crystal  space group  case  theory  remark  result
Si4O5N2 film on the Si(001) substrate  -  Si atom (bonded to 3 Si at 2.37 to 2.44 Å; 3.2 Å from the defect's centre; 0.8 Å into the Si from the interface) at an O vacancy with added H (charge -1; 2.1 Å into the amorphous Si4O5N2 from the interface) in a stack  HSE06 ΔSCF  atoms' shifts narrowly missed their lab check; one small model of the interface; the frozen core made Si's shifts 12% too large in test molecules  Si 2p CLS vs. the average BE inside defect-free Si -1.36 eV
SiO2 on Si0.75Ge0.25(001) biaxially strained to the Si lattice constant  -  Si atom (bonded to 3 Si at 2.38 to 2.41 Å; 0.0 Å from the defect's centre; 0.5 Å into the Si0.75Ge0.25 from the interface) at a Si dangling bond (backed by three Si) (charge -1; 0.5 Å into the Si0.75Ge0.25 from the interface) in a stack  PBEsol ΔSCF on HSE06 geometries  atoms' shifts narrowly missed their lab check; one small model of the interface; the alloy is an ordered stand-in; the frozen core made Si's shifts 12% too large in test molecules  Si 2p BE shift vs. the same atom without the defect -1.25 eV; Si 2p core-level shift in the initial-state approximation, with respect to the same atom in the absence of the defect -0.96 eV; Si 2p chemical shift due to final-state effects, relative to the same atom in the defect-free system -0.29 eV
HfSiO4  I41/amd  B on Si's site next to Si on Hf's site, charge -1, atom: Si with 5 O at 1.70 to 1.91 Å, part of the defect  HSE06 ΔSCF on r2SCAN geometries  such values missed their lab check; the frozen core may make Si's shifts 10 to 20% too large  Si 2p core-level shift relative to the perfect crystal 1.58 eV
nitrided SiO2 on the polar faces of 4H-SiC  -  Si atom (bonded to 2 O at 1.62 to 1.63 Å and 2 N at 1.67 to 1.92 Å; 2.5 Å from the defect's centre; 1.7 Å into the amorphous SiO2 from the interface at the Si face (0001) of 4H-SiC) at an O vacancy (charge +2; 3.9 Å into the amorphous SiO2 from the interface at the Si face (0001) of 4H-SiC) in a stack  HSE06 ΔSCF  atoms' shifts narrowly missed their lab check; one small model of the interface; the frozen core made Si's shifts 12% too large in test molecules; includes this model's interface dipole; not converged with the cell's size  Si 2p binding energy minus its average over interior sites of the 4H-SiC without the defect 3.53 eV
HfO2-on-SiO2 dielectric stack on the (001) surface of silicon  -  Si atom (bonded to 3 O at 1.66 to 1.69 Å and 1 Hf at 2.75 Å; 1.5 Å from the defect's centre; 0.9 Å into the amorphous SiO2 from the SiO2/HfO2 interface nearest the channel's upper face) at an O vacancy (charge 0; 0.5 Å into the amorphous SiO2 from the SiO2/HfO2 interface nearest the channel's upper face) in a stack  r2SCAN ΔSCF on HSE06 geometries  atoms' shifts narrowly missed their lab check; one small model of the interface; the frozen core made Si's shifts 12% too large in test molecules; includes this model's interface dipole  Si 2p CLS vs. the average BE inside defect-free Si 1.67 eV
SiO2 film on the Si(111) substrate  -  Si atom (bonded to 4 O at 1.59 to 1.64 Å; 4.0 Å from the defect's centre; 2.2 Å into the amorphous SiO2 from the interface) at an O dangling bond (backed by one Si) (charge 0; spin moment 1 μB; 4.2 Å into the amorphous SiO2 from the interface) in a stack  HSE06 ΔSCF  atoms' shifts narrowly missed their lab check; one small model of the interface; the mean of any spin-split line; atoms move off their sites; the defect has rebonded away from its first site; the frozen core made Si's shifts 12% too large in test molecules  Si 2p BE shift vs. the same atom without the defect 0.25 eV
4H-SiC  -  point defect Se_C, 4H polytype, charge 0, on the C site with 4 Si at 1.88 to 1.90 Å, atom: Si with 3 C at 1.86 Å, 1 Se at 2.47 Å and 3 Si at 2.50 to 2.51 Å, 2.5 Å from the defect  HSE06 ΔSCF on r2SCAN geometries  such values missed their lab check; the frozen core may make Si's shifts 10 to 20% too large  Si 2p BE shift referenced to the same crystallographic site in the pristine host -1.13 eV; ΔE_B(Si 2p) relative to the perfect-crystal Si site average -1.15 eV
HfO2/SiO2 dielectric stack on the (001) surface of Si0.75Ge0.25 constrained in plane to the Si lattice constant  -  Si atom (bonded to 1 P at 2.33 Å, 2 Si at 2.37 to 2.39 Å and 1 Ge at 2.41 Å; bonded to the added P; 4.5 Å into the Si0.75Ge0.25 from the Si0.75Ge0.25/SiO2 interface at the channel's upper face) at P on Si's site with added H (charge 0; 1.9 Å into the Si0.75Ge0.25 from the Si0.75Ge0.25/SiO2 interface at the channel's upper face) in a stack  PBEsol ΔSCF on HSE06 geometries  atoms' shifts narrowly missed their lab check; one small model of the interface; the alloy is an ordered stand-in; the frozen core made Si's shifts 12% too large in test molecules  Si 2p BE shift vs. the same atom without the defect 0.48 eV; Si 2p core-level shift in the initial-state approximation, with respect to the same atom in the absence of the defect 0.49 eV; Si 2p chemical shift due to final-state effects, relative to the same atom in the defect-free system -0.01 eV